{"formula": "In5N2P2Sb", "sg": "I-4m2", "xc": "PET-OMat-S (machine-learned potential)", "volume [Å3/atom]": 23.4}
{"formula": "NbSiC2", "sg": "P3m1", "xc": "SevenNet-l3i5 (machine-learned potential)", "enthalpy of formation [eV atom⁻¹]": 0.01}
{"formula": "Ni4Cu5", "sg": "I4/mmm", "xc": "EAM (force field)", "remark": "without LO-TO splitting", "highest-frequency Γ mode without LO–TO splitting [cm⁻¹]": 265}
{"formula": "AlGaB4", "sg": "Immm", "xc": "MACE-MPA-0 (machine-learned potential)", "volume [Å3/atom]": 9.0}
{"formula": "Y4Si5Ge", "sg": "C2/m", "case": "under uniaxial strain of +1% in the [001] direction, other dimensions fixed", "xc": "BEEF-vdW", "calculated band gap [eV]": 0.00}
{"formula": "C2H3P", "sg": "Cmc21", "case": "under 3 GPa", "xc": "DD-r2SCANH", "calculated band gap [eV]": 4.74}
{"formula": "ZnSnBi2", "sg": "Pmmn", "case": "under uniaxial strain of +2% in the [001] direction, other dimensions fixed", "xc": "r²SCAN", "DOS within ~0.2 eV of EF [states/eV per atom]": 0.461, "strain energy [meV/atom]": 2.673, "uniaxial stress σ (positive in tension) [GPa]": 1.496}
{"formula": "Sb2STe2", "sg": "Cm", "case": "at 4.5 GPa", "xc": "LDA", "calculated band gap [eV]": 0.00}